{"compound": "α-cristobalite SiO₂(101) with a single-silanol density of 4.9 nm⁻²", "system": "band of the O-H stretch of weakly hydrogen-bonded OH bonded to Si (2 modes per cell) at the reacting site before the step O-H* + HfCp(NMe2)3 → O-Hf(C5H5)(NMe2)2* + HNMe2, computational cell 1.6 nm² in area", "method": "GGA-PBEsol", "remark": "such values missed their lab check in r2SCAN+rVV10", "harmonic wavenumber (intensity-weighted mean) [cm-1]": 3492}
{"compound": "amorphous-phase InGaZnO₄", "system": "hydroxyl's O at interstitial H (charge +1)", "method": "HSE06 on r2SCAN geometries", "remark": "such values missed their lab check; a learned potential made the glass; some sites aren't minima in HSE06; some sites include a lasting rearrangement of the glass", "size of the quadrupole coupling C_Q of ¹⁷O (mean over 61 sites) [MHz]": 5.58, "size of the quadrupole coupling C_Q of ¹⁷O (lowest of 61 sites) [MHz]": 3.76, "size of the quadrupole coupling C_Q of ¹⁷O (highest of 61 sites) [MHz]": 8.00, "scatter (1σ) of the size of the quadrupole coupling C_Q of ¹⁷O (over 61 sites) [MHz]": 0.96, "size of the quadrupole coupling C_Q of ¹⁷O (mean over the 4 sites where it's bonded to 1 Ga and 1 Zn) [MHz]": 6.09, "size of the quadrupole coupling C_Q of ¹⁷O (mean over the 7 sites where it's bonded to 1 Ga and 2 Zn) [MHz]": 5.52}